Within DFT (r2SCAN), a single additional Nb atom in hexagonal TiB2 (P6/mmm, #191) (occupying a Ti site after displacing its Ti atom) is found to have a Bader charge of Nb of 1.44 e, a magnetic moment of Nb of 0 μB, a relaxation volume of 22.4 Å³, a shortest Nb-B distance of 2.40 Å and a shortest Nb-Ti distance of 3.06 Å.